First-principles data

PBEsol+SOC run on PuIn2 (space group Fd-3m) finished: DOS near E_F (about ±0.2 eV) = 2.421 states/eV per atom, largest atomic spin magnetic moment = 5.084 μB, maximum absolute site-resolved orbital moment m_orb = 2.515 μB
DFT (PBEsol) run on B-Ta2O5 (space group C2/c), -4.5% uniaxial strain along [100], other dimensions held finished: calculated energy band gap = 3.3 eV; vs expt.: unstrained Ta2O5 (phase not stated): band gap 4.2 eV (300 K)
HSE06 hybrid DFT run on SrPtO3 (space group P6_322) finished: heat of formation = -1.6 eV atom⁻¹
HSE06 hybrid DFT run on Sn2SeTe, two-dimensional structure, under an in-plane biaxial strain of +1% finished: calculated min. direct gap = 1.355 eV, harmonic mean of the directional hole effective masses = 0.236 m_0, elastic strain energy = 1.359 meV atom⁻¹, mean normal membrane stress (tension positive) = 0.449 N/m
r2SCAN meta-GGA run on Hf3NiP (space group Cmcm) finished: K_0 = 141 GPa
rVV10 run on Mn6GaGe (space group P4/mmm) (remark: not the ground state) finished: calculated energy band gap = 0.0 eV
HSE06 hybrid DFT run on Pb2Cd2SnSe5 (space group P1) (remark: doubtful: it includes the strain energy of another functional's geometry) finished: total energy with respect to the C2/m-ordered phase = -6.837 meV atom⁻¹
rev-vdW-DF2 run on W3Se2Te4 (space group P3m1), +0.8% axial strain in the [1-100] direction finished: effective mass of electrons = 0.45 m_0
EAM (force field) run on Co6CuAu (space group P2/m) (remark: without LO-TO splitting) finished: highest-frequency Γ mode without LO–TO splitting = 289 cm⁻¹
DFT-LDA run on Ca2MnBr6 (space group R-3) (remark: doubtful: it includes the strain energy of another functional's geometry) finished: heat of formation = -1.8 eV atom⁻¹
rVV10 run on C8H20AsLiO4 (space group C2/c) (remark: doubtful: the result may have an error that comes from the set-up or the analysis) finished: largest atomic spin magnetic moment = 0.992 μB
DFT-LDA run on MgIn2SiSn2 (space group Ibam), lattice parameters set to MgIn2GaSn2 values finished: DOS near E_F (about ±0.4 eV) = 0.385 states/eV per atom
MACE-MPA-0 (machine-learned potential) run on PbCuSbTe3 (space group P2_1/m) finished: volume = 32 Å^3/atom
HSE06 hybrid DFT run on Hf8Ni4As3P (space group Cm), -0.75% biaxial strain in the (001) plane finished: DOS near E_F (about ±0.4 eV) = 0.420 states/eV per atom
r2SCAN meta-GGA run on CuAgB2Se4 (space group I-4), +0.5% biaxial strain in the (001) plane finished: elastic strain energy = 0.261 meV atom⁻¹, mean in-plane normal stress in the tension-positive convention = 0.503 GPa
DFT (PBEsol) run on K2Ga3 (space group I4/mmm) finished: heat of formation = -0.2 eV atom⁻¹
rSCAN run on MgLa3Fe (space group Pm-3m) finished: calculated energy band gap = 0.0 eV
HSE06 hybrid DFT run on Mg2LaNi (space group Cmcm) finished: DOS near E_F (about ±0.2 eV) = 0.433 states/eV per atom
HSE06+D3(BJ) run on SnPt2SSe5 (space group P3m1), +2% biaxial strain in the (0001) plane finished: DOS near E_F (about ±0.2 eV) = 0.063 states/eV per atom
HSE06 hybrid DFT run on NiGeO3 (space group Cmcm) finished: calculated energy band gap = 3.6 eV
DFT (PBEsol) run on D022 TaPd3 finished: second-order elastic constant C13 = 184.5 GPa, second-order elastic constant C33 = 348.5 GPa, second-order elastic constant C44 = 128.9 GPa, ν (Hill average) = 0.317, longitudinal sound speed in the polycrystalline material = 5.182 km/s, transverse wave speed c_T in a polycrystalline solid = 2.685 km/s
PET-MAD-S 1.6 (machine-learned potential) run on La4Cu4O4SSe3 (space group P4mm), +0.8% uniaxial strain along [110] finished: elastic strain energy = 0.443 meV atom⁻¹, uniaxial stress (tension positive) = 0.973 GPa
DFT-LDA run on Pd2Cu3In2 (space group C2/m) (remark: doubtful: it includes the strain energy of another functional's geometry) finished: heat of formation = -0.2 eV atom⁻¹
RPA@r2SCAN run on SrAg3 (space group R-3m) finished: heat of formation = -0.1 eV atom⁻¹